DFT results

hexagonal Li3As (P6_3/mmc), lattice parameters set to Li3Sb values by DFT (PBE) -> softest optical mode frequency at q = 0 (negative if unstable) 65.12 cm-1
rhombohedral CdMgGeSiO6 (R3), -3% (0001) biaxial strain by PBE0@PBE -> calculated energy band gap 5.98 eV
cubic ZrSrBaGeO6 (F-43m) by rigid-ion Morse (force field) -> Voigt–Reuss–Hill shear modulus 95.28 GPa, modulus of elasticity (Hill average) 244.3 GPa, elastic tensor component C11 288.4 GPa, elastic tensor component C12 135.8 GPa, elastic tensor component C44 110.5 GPa, Poisson's ratio (Hill) 0.282
2H-CuInO2 (P63/mmc), +3% uniaxial strain along [0001], other dimensions held by mBJ -> effective mass of electrons 0.56 mₑ
hexagonal Al3LuC3 (P6_3/mmc) by DFT (PBEsol) -> V/N 12.0 Å³/atom
triclinic FeMn2K3O6 (P-1) by PBE+U -> largest on-site spin moment 4.210 μB
monoclinic GeSiN2O (Cc), +1% (001) biaxial strain by MACE-MPA-0 (machine-learned potential) -> V/N 13.5 Å³/atom
rhombohedral NbTaLi2O6 (R3), at 6 GPa by HSE06@PBE -> calculated energy band gap 5.59 eV
Ga2BP3 (Imm2), +3% biaxial strain in the (001) plane by r2SCAN+D4 -> V/N 17.5 Å³/atom
A15 Mo3Si (Pm-3n), -1% (110) biaxial strain by DFT (PBEsol) (remark: doubtful) -> electronic density of states near the Fermi level (within about 0.2 eV) 0.402 states/eV per atom
cubic TiHfSnPbO6 (F-43m), at 6 GPa by PET-MAD-S 1.6 (machine-learned potential) -> V/N 12.6 Å³/atom
tetragonal CuO (P4_2/mmc), strained +1.5% in shear between [110] and [001] by DFT (PBEsol) -> calculated energy band gap 0.00 eV